Simulation summary

r²SCAN+rVV10 run on Fe_6 adsorbed on pristine CoSi2(111) with an outermost Si-Co-Si trilayer, most stable structure that is 3D or stands on the surface finished: minimum Fe–Fe distance within the cluster = 2.37 Å, shortest interatomic distance to Si in the surface = 2.33 Å, q_B(cluster) = 0.98 e, μ_spin(cluster), Hirshfeld = 16.2 μ_B, adhesion energy from a single-point free-cluster reference at the supported geometry (positive if bound) = 15.91 eV
r²SCAN+rVV10 run on Pt(111)-supported Fe4 cluster, most stable flat-lying geometry (remark: includes a change of the slab's own moment) finished: minimum Fe–Fe distance within the cluster = 2.51 Å, shortest interatomic distance to Pt in the surface = 2.48 Å, q_B(cluster) = 2.14 e, μ_spin(cluster), Hirshfeld = 13.8 μ_B, adhesion energy from a single-point free-cluster reference at the supported geometry (positive if bound) = 12.46 eV
r²SCAN+rVV10 run on Fe cluster of 6 atoms on β-Si3N4(10-10) carrying 4.5 NH2/nm² and 4.5 NH/nm², most stable flat-lying geometry (remark: the flat form isn't level) finished: minimum Fe–Fe distance within the cluster = 2.27 Å, shortest interatomic distance to N in the surface = 2.11 Å, q_B(cluster) = 0.12 e, μ_spin(cluster), Hirshfeld = 19.7 μ_B, adhesion energy from a single-point free-cluster reference at the supported geometry (positive if bound) = 3.07 eV
DFT (PBEsol) run on Fe_3 on clean RuAl(110), most stable flat-lying geometry finished: minimum Fe–Fe distance within the cluster = 2.38 Å, shortest interatomic distance to Ru in the surface = 2.34 Å, q_B(cluster) = -0.13 e, μ_spin(cluster), Hirshfeld = 9.1 μ_B, adhesion energy from a single-point free-cluster reference at the supported geometry (positive if bound) = 9.24 eV